Calculated properties

HfGeO4 [P21212], (010) surface, 10.0 Å film
functional: DFT-HSE06
theoretical band gap: 4.7 eV

HfSr$_{4}$O$_{6}$ [R$\bar{3}$c, rhombohedral], H$_{\mathrm{i}}^{0}$ center, cell size N$_{atoms}$ = 44
functional: DFT-r2SCAN
remark: doubtful
M$_{tot}$ per cell: 0.988 μB